Compound; Space group; Case; observed; Theory; Calculated E_g^dir [eV]
chalcopyrite AgAlTe₂; -; ε_biax = +1.6% in the (110) plane, all other strains zero; unstrained AgAlTe2 (chalcopyrite, I-42d): band gap = 2.2 eV; HISS+SOC; 2.106
KYS₂; R3̄m, No. 166; -; -; r²SCAN+D3(BJ)-ATM; 3.420
FeGa₃; P4₂/mnm, No. 136; using the OsGa₃ cell parameters; -; rev-vdW-DF2; 0.723
TiZrSnS₆; Cm, No. 8; -1.6% isotropic strain within the (001) plane; -; DD-RSH-CAM; 1.653